RPBE run on Au diffusion in bulk fcc Cu (remark: the same calculation in r2SCAN missed its lab check) finished: energy difference between substitutional Au and the most stable state of Au there = 0.00 eV, energy of substitutional Au paired with an Cu-site vacancy, relative to the lowest-energy Au state there = 0.87 eV